Computed values

Crystal	Symmetry	Case	Theory	Remark	Surface formation energy [J m-2]
CuS2	Pnnm	(100) surface, 9.4 Å film	GGA-PBE	-	0.4
Na2Mg2SbAs	Pmma	(1 1 0) surface, t_film = 9.0 Å	DFT-LDA	doubtful: it includes the strain energy of another functional's geometry	0.6
Ni2Cu3	C2/m	(1 0 0) surface, t_film = 3.6 Å	DFT-LDA	doubtful: it includes the strain energy of another functional's geometry	2.4
zinc-blende indium(III) antimonide	-	(1 1 0) surface, t_film = 6.9 Å	r2SCAN+rVV10	doubtful: it includes the strain energy of another functional's geometry	0.6
NiSi2	P-3m1	(0001) surface, 5.3 Å film	revPBE	doubtful: it includes the strain energy of another functional's geometry	1.4
RhCo	R-3m	(10-10) surface, t_film = 6.1 Å	PET-OMat-S (machine-learned potential)	-	2.2
lithium nitride hydride	I41/a	(0 0 1) surface, t_film = 9.8 Å	rSCAN	doubtful: it includes the strain energy of another functional's geometry	0.9
beta-Ge3N4	P63/m	(0001) surface, 6.2 Å film	PBE+D3	doubtful: it includes the strain energy of another functional's geometry	2.1
Mn2ZnAl	P4/mmm	(110) surface, 3.8 Å film	GGA-PBEsol	-	2.1
hexagonal cadmium telluride	-	(11-20) surface, t_film = 9.4 Å	PBE+D3(BJ)	doubtful: it includes the strain energy of another functional's geometry	0.4
CaZn2As2	P-3m1	(10-11) surface, t_film = 9.7 Å	GGA-PBE	-	0.7
AgSnTeSe	R3m	(11-20) surface, 6.3 Å film	MACE-MPA-0 (machine-learned potential)	-	0.3
LiMgAs	P4/nmm	(1 0 0) surface, t_film = 11.8 Å	r2SCAN meta-GGA	doubtful: it includes the strain energy of another functional's geometry	0.8
Cu3Zn2	Immm	(001) surface, 6.7 Å film	GGA-PBE	-	1.5
InGaPAs	P3m1	(11-20) surface, t_film = 6.1 Å	PW91	doubtful: it includes the strain energy of another functional's geometry	0.6
β-lithium sulphate	-	(1 0 0) surface, t_film = 8.1 Å	GGA-PBE	-	0.3